Calculated properties

r2SCAN+rVV10 gives an F atom (bonded to W; one of 6 alike) of intact adsorbed WF6 on amorphous Al2O3 with 7.2 OH per nm² (coverage 0.90 per nm²) (remark: one small patch, and a learned potential made the glass; the surface is metastable, as it has a lower form; a bond of the surface opens) a bond length F-W of 1.85 Å and a height above the adsorbate-free surface's top heavy atom of 1.9 Å.
r2SCAN+rVV10 gives an F atom (bonded to 2 W of the surface) of adsorbed atomic F on adsorbate-free W(110) (adsorption density 0.88 nm⁻²) a bond length F-W (to the surface) of 2.13 Å and a height above the adsorbate-free surface's top heavy atom of 1.7 Å.